Computed values

Formula	Space group	Theory	out-of-plane distance between a layer's outermost nuclei [Å]	d_interlayer (bulk) [Å]	Shortest interatomic distance between layers [Å]
C18H10N4O4Zn	P-1, #2	r²SCAN+rVV10	19.56	13.45	1.98